First-principles data

| crystal | symmetry | case | theory | result | expt. |
|---|---|---|---|---|---|
| tetragonal RhPtAgAl3 | P4mm | - | GGA-PBEsol | ρλ product along [001] 22.38 10⁻¹⁶ Ω m² | - |
| hexagonal lanthanum(III) oxide | - | at 6 gigapascals | HSE06@PBE | calculated E_gap 5.66 eV | La2O3 (P-3m1) at ambient pressure: band gap 6.0 eV |